First-principles data

| crystal | symmetry | case | functional | result | experiment |
|---|---|---|---|---|---|
| B2NSb | P3m1 | - | rev-vdW-DF2 | D(E) averaged from about 0.2 eV below to about 0.2 eV above EF 0.245 states/eV per atom | - |
| cobalt fluoride (CoF) | Fm-3m | at 10 GPa | vdW-DF-cx | D(E) averaged from about 0.2 eV below to about 0.2 eV above EF 0.867 states/eV per atom; average vF 1.770 10⁵ m/s; spin polarisation of the electronic states near the Fermi level -92.92 %; largest on-site spin moment 2.074 μB | - |
| VSeTe | - | sheet, +1.5% uniaxial strain in its plane, at right angles to a shortest lattice vector | PBEsol | D(E) averaged from about 0.2 eV below to about 0.2 eV above EF 0.401 states/eV per atom; spin polarisation of the electronic states near the Fermi level -15.23 %; largest on-site spin moment 0.785 μB; E(ε) − E(0) 1.550 meV per atom; σ2D (uniaxial, tensile positive) 1.027 N/m | - |
| Pt-Au-Ag compound Pt2AuAg | P2/m | -0.75% (001) biaxial strain | PBEsol | D(E) averaged from about 0.2 eV below to about 0.2 eV above EF 0.471 states/eV per atom; E(ε) − E(0) 1.995 meV per atom; average in-plane stress (σxx + σyy)/2 (tensile > 0) -2.839 GPa | - |
| Pt2Ni2GeSi3 | Pm | - | PBE | D(E) averaged from about 0.2 eV below to about 0.2 eV above EF 0.264 states/eV per atom | - |
| tantalum sulfide (TaS2) | - | two-dimensional (2D) nanosheet, ε_biax = +2.4% in plane | PW91 | D(E) averaged from about 0.2 eV below to about 0.2 eV above EF 0.824 states/eV per atom; E(ε) − E(0) 17.26 meV per atom; avg. in-plane σ2D (tension > 0) 3.439 N/m | - |
| α-Fe | - | initial structure: Fmmm | PBE | D(E) averaged from about 0.2 eV below to about 0.2 eV above EF 0.967 states/eV per atom; average vF 3.972 10⁵ m/s; spin polarisation of the electronic states near the Fermi level 45.55 %; Hill shear modulus 83.16 GPa; VRH-averaged elastic modulus E 218.1 GPa; largest on-site spin moment 2.200 μB | shear modulus 82 GPa (α bcc), Young's modulus 211 GPa (ferrite (bcc), 293 K, dynamic technique), ordered moment 2.2 μB (bcc, for Fe, 0 K, neutron diffraction) |
| Au-Pd-Ga compound AuPdGa2 | Fm-3m | - | LDA+SOC | D(E) averaged from about 0.2 eV below to about 0.2 eV above EF 0.301 states/eV per atom; average vF 8.859 10⁵ m/s | - |
| delta2-MoN | - | uniaxial [0001] strain of -2.4% | PBE | D(E) averaged from about 0.2 eV below to about 0.2 eV above EF 0.460 states/eV per atom; average vF 6.808 10⁵ m/s; E(ε) − E(0) 12.12 meV per atom; uniaxial stress (+ tensile, − compressive) -16.23 GPa | - |
| RhCuAl2 | P4mm | - | revTPSS | D(E) averaged from about 0.2 eV below to about 0.2 eV above EF 0.408 states/eV per atom; average vF 4.917 10⁵ m/s | - |
| Pb2Rh2O5 | P4/mmm | - | PBE | D(E) averaged from about 0.2 eV below to about 0.2 eV above EF 0.796 states/eV per atom; spin polarisation of the electronic states near the Fermi level -26.39 %; largest on-site spin moment 0.758 μB | - |
| CrFeCoAg | F-43m | on the lattice of CrFeCoZn | r2SCAN | D(E) averaged from about 0.2 eV below to about 0.2 eV above EF 0.892 states/eV per atom; average vF 2.127 10⁵ m/s; spin polarisation of the electronic states near the Fermi level -13.48 %; largest on-site spin moment 3.031 μB | - |
| TaMo2N3 | P-3m1 | at 9 GPa | PBE | D(E) averaged from about 0.2 eV below to about 0.2 eV above EF 0.550 states/eV per atom | - |
| ordered Sn0.25Si0.25Ge0.5 | P63mc | - | LDA | D(E) averaged from about 0.2 eV below to about 0.2 eV above EF 0.047 states/eV per atom | - |
| ScBP2 | P-3m1 | -0.75% uniaxial strain along [0001] | LDA | D(E) averaged from about 0.2 eV below to about 0.2 eV above EF 0.464 states/eV per atom | - |
| RuO2 | P42/mnm | at 3 GPa | WC | D(E) averaged from about 0.2 eV below to about 0.2 eV above EF 0.536 states/eV per atom | - |